First-principles data

Calculations on monoclinic ZnSiO3 (zinc metasilicate) [C2/m] with DFT-PBE (remark: doubtful) yield a directionally averaged hole effective mass (harmonic mean) of 1.157 m_e.
Calculations on orthorhombic ZnCdSeTe [Pmm2] (m/n superlattice, m = 1, n = 1) with PBE+D3(BJ) yield a directionally averaged hole effective mass (harmonic mean) of 0.144 m_e.
Calculations on trigonal CdHgZn2Se4 [P3m1] (m/n superlattice, m = 1, n = 1) with mBJ yield a directionally averaged hole effective mass (harmonic mean) of 0.429 m_e.
Calculations on tetragonal ordered Mo0.5W0.5O3 [P4mm] (m/n superlattice, m = 1, n = 1) with DFT-r2SCAN (remark: doubtful) yield a directionally averaged hole effective mass (harmonic mean) of 1.596 m_e.
Calculations on hexagonal PbMgSe2 [P63mc] with DFT-PBE yield a directionally averaged hole effective mass (harmonic mean) of 0.556 m_e.
Calculations on rhombohedral NaLiTaNbO6 [R3] (m/n superlattice, m = 2, n = 2) with DFT-PBEsol (remark: doubtful) yield a directionally averaged hole effective mass (harmonic mean) of 2.815 m_e.
Calculations on hexagonal GeSi2C3 [P63mc] with DFT-PBEsol yield a directionally averaged hole effective mass (harmonic mean) of 0.578 m_e.
Calculations on trigonal CdHgZn2S2Se2 [P3m1] (m/n superlattice, m = 2, n = 2) with DFT-r2SCAN yield a directionally averaged hole effective mass (harmonic mean) of 0.344 m_e.
Calculations on 2H-aluminum phosphide with DFT-PBEsol yield a directionally averaged hole effective mass (harmonic mean) of 0.436 m_e.
Calculations on hexagonal ordered Al0.5Ga0.5N [P-6m2] (m/n superlattice, m = 3, n = 3) with DFT-PBE yield a directionally averaged hole effective mass (harmonic mean) of 0.509 m_e.
With revPBE, we obtain for monoclinic ZrSnGeSiO8 [Pm] (m/n superlattice, m = 1, n = 1) a directionally averaged hole effective mass (harmonic mean) of 1.757 m_e.
Calculations on CdMgZn2Se4 [P3m1] with PBE+D3(BJ) yield a directionally averaged hole effective mass (harmonic mean) of 0.335 m_e.